Computed values

| crystal | space group | functional | √⟨u²⟩ per Cartesian component for Ba at 298 K [Å] | √⟨u²⟩ per Cartesian component for Ir at 298 K [Å] | √⟨u²⟩ per Cartesian component for Sb at 298 K [Å] | √⟨u²⟩ per Cartesian component for O at 298 K [Å] |
|---|---|---|---|---|---|---|
| BaIrSbO6 | P312 | r²SCAN | 0.097 | 0.070 | 0.073 | 0.096 |